| Compound | Space group | Method | Lowest optical phonon at the zone centre (negative if imaginary) [cm⁻¹] |
|---|---|---|---|
| Ge2LaNaO6 | No. 121 | MACE-MPA-0 (machine-learned potential) | -82.12 |